Calculated properties

PBE+D3(BJ) run on GaInTe2, sheet, 2L, θ = 180°, Te-over-hollow registry (remark: doubtful) finished: IP = 4.80 eV
r2SCAN meta-GGA run on MoTe2, sheet, bilayer, 180° twist, Te on top of Mo finished: IP = 4.97 eV